When LiSr₂BiSe (space group P2₁/m, monoclinic) is calculated with DFT (r2SCAN), the volume is 30 Å³/atom. We ran DFT (r2SCAN) on gadolinium pyrosilicate (space group P2₁/c, monoclinic) (remark: the magnetic order is undecided) and found that its magnetic moment is 0.0 μB/atom.